## In4SeS3 (Pm, no. 6), +3.6% shear strain between [001] and [010]
WC results
hole mass (harmonic mean over directions): 0.304 m_e

## SiO2 (Fddd, no. 70)
LDA results
hole mass (harmonic mean over directions): 2.299 m_e

## SnMgO2, sheet, +2% biaxial strain in its plane
PBEsol results
hole mass (harmonic mean over directions): 1.666 m_e

## MgZn4O5 (R3m), -1% biaxial strain in the (10-10) plane
PBEsol results
hole mass (harmonic mean over directions): 0.537 m_e
energy relative to the unstrained cell: 1.475 meV/atom
mean in-plane stress, positive in tension: -1.852 GPa

## ZnSiN2 (R3m)
PBEsol results
hole mass (harmonic mean over directions): 0.565 m_e

## cubic Li3Bi (Fm-3m, no. 225), +1.2% biaxial strain in the (001) plane
PBEsol results
hole mass (harmonic mean over directions): 0.172 m_e
energy relative to the unstrained cell: 0.435 meV/atom
mean in-plane stress, positive in tension: 0.445 GPa

## K4LiAlF8 (C2/m, no. 12)
PBE results
remark: doubtful
hole mass (harmonic mean over directions): 7.605 m_e

## MgCd2ZnO4 (P3m1, no. 156)
AM05 results
hole mass (harmonic mean over directions): 0.335 m_e

## Bi2ScAlO6 (P-6m2, no. 187)
RPBE results
hole mass (harmonic mean over directions): 1.487 m_e

## WMo3S8 (Pmm2)
rev-vdW-DF2 results
remark: doubtful: two programs disagree under rev-vdW-DF2
hole mass (harmonic mean over directions): 0.763 m_e

## ZrSi3O8 (Fmm2, no. 42), +3% biaxial strain in the (100) plane, other dimensions held
GLLB-SC results
remark: doubtful
hole mass (harmonic mean over directions): 2.260 m_e

## YScAl2N4 (Pmm2), -3% biaxial strain in the (001) plane, other dimensions held
LDA results
hole mass (harmonic mean over directions): 0.429 m_e